DFT results

complex of one oxygen vacancy and 2 hydrogen atoms near the interface of Si4O5N2 on Si(001), 0.6 angstroms inside the silicon from interface 2 by DFT (r2SCAN) (remark: one site in one model; this method missed its lab check) => Si-H bond length (charge state 0) 1.471 Å, harmonic Si-H stretch wavenumber (charge state 0) 2280 cm-1, anharmonic Si-H stretch wavenumber (charge state 0) 2217 cm-1, harmonic Si-D stretch wavenumber (charge state 0) 1641 cm-1, anharmonic Si-D stretch wavenumber (charge state 0) 1607 cm-1
a Si vacancy with added 2 H near the interface of SiO2 on Si0.75Ge0.25(001) strained to Si, 0.9 Å into the Si0.75Ge0.25 from interface 1 by DFT (r2SCAN) (remark: one site in one model; this method missed its lab check) => Si-H bond length (charge state 0) 1.471 Å, harmonic Si-H stretch wavenumber (charge state 0) 2283 cm-1, anharmonic Si-H stretch wavenumber (charge state 0) 2221 cm-1, harmonic Si-D stretch wavenumber (charge state 0) 1642 cm-1, anharmonic Si-D stretch wavenumber (charge state 0) 1610 cm-1